r²SCAN gives the (110) face of fluorite-type PtAl2 [Fm-3m, #225] (10.4 Å film) a density of states within about 0.2 eV of the Fermi energy of 0.422 states/eV per atom.
GGA-PBEsol gives the (001) face of alpha-MoGe2 (8.5 Å film) a density of states within about 0.2 eV of the Fermi energy of 0.488 states/eV per atom.
LDA gives the (001) face of delta′-Ti2N [I41/amd, #141] (4.4 Å film) a density of states within about 0.2 eV of the Fermi energy of 0.576 states/eV per atom.
LDA gives the (0001) face of 4H-Ag (11.7 Å film) a density of states within about 0.2 eV of the Fermi energy of 0.283 states/eV per atom.
GGA-PBE predicts that the (11-20) surface of RuPdSi4 [R-3m] (8.1 Å film) has a density of states within about 0.2 eV of the Fermi energy of 0.424 states/eV per atom.
GGA-PBEsol gives the (11-20) surface of ThCd2 [P6/mmm] (10.0 Å film) (remark: doubtful) a density of states within about 0.2 eV of the Fermi energy of 0.989 states/eV per atom.
r²SCAN gives MnSe [Fm-3m, #225] a density of states within about 0.2 eV of the Fermi energy of 0.361 states/eV per atom, an average Fermi velocity of 6.708 10⁵ m/s, a spin polarisation of the electronic states near the Fermi level of 7.06 % and a largest local magnetic moment (spin contribution) of 4.247 Bohr magnetons.
LDA predicts that a (0001) film of AuAg3 (about 10 Å thick, with In for the outermost Ag) has a density of states within about 0.2 eV of the Fermi energy of 0.326 states/eV per atom.
GGA-PBEsol predicts that Fe2PtPd [Pmmm, #47] has a density of states within about 0.2 eV of the Fermi energy of 0.643 states/eV per atom, an average Fermi velocity of 4.472 10⁵ m/s, a spin polarisation of the electronic states near the Fermi level of -46.92 % and a largest local magnetic moment (spin contribution) of 2.941 Bohr magnetons.
WC predicts that the (001) face of Fe3Ni2 [C2/m, #12] (16.5 Å film) has a density of states within about 0.2 eV of the Fermi energy of 0.909 states/eV per atom, a spin polarisation of the electronic states near the Fermi level of -62.82 % and a largest local magnetic moment (spin contribution) of 2.825 Bohr magnetons.
r²SCAN+D3(BJ) gives a sheet of MoReS3Se [Pm, #6] (1 layer) a density of states within about 0.2 eV of the Fermi energy of 0.523 states/eV per atom.
r²SCAN gives the (110) surface of ZrHfN2 [P4/mmm] (6.8 Å film) (remark: doubtful) a density of states within about 0.2 eV of the Fermi energy of 0.346 states/eV per atom.
GGA-PBEsol gives HfZrCN [R3m, #160] a density of states within about 0.2 eV of the Fermi energy of 0.237 states/eV per atom and an average Fermi velocity of 8.512 10⁵ m/s.
GGA-PBE predicts that the (010) face of TiSi [Cmmm, #65] (4.1 Å film) has a density of states within about 0.2 eV of the Fermi energy of 0.508 states/eV per atom.
GGA-PBE gives the (100) face of Nb3Co8 [C2/m, #12] (4.0 Å film) a density of states within about 0.2 eV of the Fermi energy of 1.327 states/eV per atom, a spin polarisation of the electronic states near the Fermi level of -52.30 % and a largest local magnetic moment (spin contribution) of 1.346 Bohr magnetons.
LDA gives the (101) face of ThCr2Si2-type BaRu2As2 [I4/mmm, #139] (7.8 Å film) a density of states within about 0.2 eV of the Fermi energy of 0.963 states/eV per atom.
LDA gives the (100) face of IrPtO4 [P-421m, #113] (9.1 Å film) a density of states within about 0.2 eV of the Fermi energy of 0.595 states/eV per atom.
GGA-PBE predicts that the (001) face of α-Sr2VO4 [I4/mmm, #139] (12.6 Å film) has a density of states within about 0.2 eV of the Fermi energy of 0.355 states/eV per atom, a spin polarisation of the electronic states near the Fermi level of 83.92 % and a largest local magnetic moment (spin contribution) of 0.571 Bohr magnetons.
GGA-PBE gives the (110) face of V2CN [P4/mmm, #123] (8.3 Å film) a density of states within about 0.2 eV of the Fermi energy of 0.810 states/eV per atom.
GGA-PBE predicts that CoAgSn2 [Pmn21, #31] has a density of states within about 0.2 eV of the Fermi energy of 0.574 states/eV per atom.
GGA-PBE gives the (110) face of B1 InN (21.4 Å film) a density of states within about 0.2 eV of the Fermi energy of 0.091 states/eV per atom.
GGA-PBE predicts that the (110) face of TiZrC2 [P4/mmm, #123] (6.8 Å film) has a density of states within about 0.2 eV of the Fermi energy of 0.265 states/eV per atom.
r²SCAN+rVV10 gives the (010) face of NbAl [Cmmm, #65] (12.9 Å film) a density of states within about 0.2 eV of the Fermi energy of 0.480 states/eV per atom.
GGA-PBEsol predicts that the (010) face of LiNb2O5 [Pmmn, #59] (6.1 Å film) (remark: doubtful) has a density of states within about 0.2 eV of the Fermi energy of 0.258 states/eV per atom.
GGA-PBE predicts that a (11-20) film of TaN (about 10 Å thick, with Mo for the outermost Ta) has a density of states within about 0.2 eV of the Fermi energy of 0.463 states/eV per atom.
LDA gives the (001) surface of CoB [Pnma] (3.9 Å film) a density of states within about 0.2 eV of the Fermi energy of 1.190 states/eV per atom.
GGA-PBEsol gives the (110) face of Ti2ZnSn [Pmmm, #47] (4.7 Å film) a density of states within about 0.2 eV of the Fermi energy of 1.298 states/eV per atom.
GGA-PBE gives the (0001) face of hcp Au (4.8 Å film) (remark: doubtful) a density of states within about 0.2 eV of the Fermi energy of 0.314 states/eV per atom.
r²SCAN gives TiTaCoAl3 [Amm2] a density of states within about 0.2 eV of the Fermi energy of 0.400 states/eV per atom.
r²SCAN gives the (110) face of CsCl-type RuAl (6.3 Å film) a density of states within about 0.2 eV of the Fermi energy of 0.820 states/eV per atom.
GGA-PBE gives the (110) face of PbBi [P4/mmm, #123] (9.8 Å film) a density of states within about 0.2 eV of the Fermi energy of 0.614 states/eV per atom.
optB86b-vdW gives the (110) surface of B2 AuMg [Pm-3m] (18.4 Å film) a density of states within about 0.2 eV of the Fermi energy of 0.318 states/eV per atom.